According to AM05+U+SOC, Sr2FeNbO6 (strontium iron niobate) in C2/m (uniaxial strain ∥ [010]: -1.2%) (remark: not the ground state) has a net magnetic moment μ of 0.50 μB per atom.
At the BEEF-vdW level, FeCoPd4Ni10 in C2/m (+1% uniaxial strain along [010]) shows a net magnetic moment μ of 0.73 μB per atom.
According to SOGGA, AgNi6Au in P4/mmm has a net magnetic moment μ of 0.37 μB per atom.
According to mBEEF, Cs3RbRhO4 in Cm has a net magnetic moment μ of 0.33 μB per atom.
At the TPSS level, Fe3Pd3Pt2 in Pmmm shows a net magnetic moment μ of 1.37 μB per atom.
According to r²SCAN, NiF2 (nickelous fluoride) in Pa-3 (lattice fixed to that of PdF2) has a net magnetic moment μ of 0.67 μB per atom.
According to r²SCAN, Sc4FeCo in P4/mmm has a net magnetic moment μ of 0.15 μB per atom.
At the r²SCAN+rVV10 level, TaMnSe5 in P21/m (uniaxial strain ∥ [010]: +0.75%) (remark: not the ground state) shows a net magnetic moment μ of 0.55 μB per atom.
At the rev-vdW-DF2 level, H4CrO2I2 in Pmna (under 2.5 GPa) shows a net magnetic moment μ of 0.44 μB per atom.
According to LDA, FeCuS3 in R-3 has a net magnetic moment μ of 0.00 μB per atom.
According to LDA, VCuTe2 in P21/m (spins up-up-down-down) has a net magnetic moment μ of 0.00 μB per atom.
At the HSEsol level, Ru3Co3Ni in I4mm (remark: doubtful: the run may have ended in a false, metastable or unconverged electronic or spin state) shows a net magnetic moment μ of 1.39 μB per atom.
At the GGA-PBEsol level, WFeRu6 in P4/mmm (+3.38% [001]/[110] shear strain) (remark: not the ground state) shows a net magnetic moment μ of 0.00 μB per atom.
According to TM, FeIrPtGa in F-43m (lattice fixed to that of FeIrNiGa) has a net magnetic moment μ of 0.85 μB per atom.
According to PBEsol+SOC, Pt2PdFe9 in P4/mmm has a net magnetic moment μ of 2.06 μB per atom.
At the rVV10 level, VPtSe2Te2 in P-3m1 (lattice fixed to that of TaPtSe2Te2) shows a net magnetic moment μ of 0.20 μB per atom.
According to LDA, ScMnAsO in P4/nmm (spins 90° spiral) (remark: doubtful) has a net magnetic moment μ of 0.00 μB per atom.
At the HISS level, HfPdMn in I4mm shows a net magnetic moment μ of 0.00 μB per atom.
According to MS-PBEl, TiTa2MoO6 in R3 has a net magnetic moment μ of 0.20 μB per atom.
At the BEEF-vdW level, NpPt2Ge2 in I4/mmm (remark: not the ground state; doubtful: the run may have ended in a false, metastable or unconverged electronic or spin state) shows a net magnetic moment μ of 0.85 μB per atom.
According to GGA-PBEsol, NbMn8Co3 in P3m1 has a net magnetic moment μ of 0.31 μB per atom.
Measurements on unstrained TiFe2Al (phase not stated) find a saturation moment per atom of 0.0275 μB (4.2 K). At the vdW-DF2 level, TiFe2Al in P4/mmm (ε_biax = -2.25% in the (100) plane, all other strains zero) shows a net magnetic moment μ of 0.02 μB per atom.
At the LDA level, W4Mn3 in R-3m shows a net magnetic moment μ of 0.56 μB per atom.
At the LDA level, MgTiFe4 in F-43m shows a net magnetic moment μ of 0.78 μB per atom.
According to r²SCAN, Co2Pt5Ni3 in C2/m (+1.6% biaxial strain in the (001) plane, other dimensions held) has a net magnetic moment μ of 0.88 μB per atom.
At the HSE level, UCo2P2 in P4/nmm shows a net magnetic moment μ of 0.57 μB per atom.
At the GGA-PBEsol level, LuNi5 in P6/mmm shows a net magnetic moment μ of 0.24 μB per atom.
At the r²SCAN level, MnPt9Au2 in P4/mmm shows a net magnetic moment μ of 0.44 μB per atom.
At the GGA-PBEsol level, Pt6Mn5Ru in C2/m (remark: not the ground state) shows a net magnetic moment μ of 1.50 μB per atom.
According to r²SCAN, Gd2CN2O2 in P-3m1 (lattice fixed to that of Ho2CN2O2) has a net magnetic moment μ of 2.00 μB per atom.
At the rMS-RPBEl level, MnRuRhGa in R3m shows a net magnetic moment μ of 0.00 μB per atom.
According to SOGGA, Li2MnZrSe4 in P2/m (ferromagnetic order) has a net magnetic moment μ of 0.61 μB per atom.